Simulation summary

Calculations on FeSi-type ruthenium monosilicide (P213, no. 198) (+1.5% uniaxial deformation along [001]) with CHGNet 0.3.0 (machine-learned potential) (remark: without LO-TO splitting) yield a highest zone-center phonon frequency of 190 cm⁻¹.
With PBEsol, we obtain for Mg3RbKGeP4 (P2, no. 3) (-1.2% uniaxial deformation along [001]) an energy relative to the unstrained cell of 0.320 meV/atom and a uniaxial stress, positive in tension of -0.356 GPa.
With PET-OMat-S (machine-learned potential), we obtain for Rh4Ti2SiGe (Cmmm, no. 65) (+0.75% equibiaxial strain in (001)) (remark: without LO-TO splitting) a highest zone-center phonon frequency of 321 cm⁻¹.
Calculations on wolframite-type gallium tantalate with r²SCAN+D3(BJ) yield a mean electronic relative permittivity of 4.635 and a long-wavelength refractive index (mean over directions) of 2.153.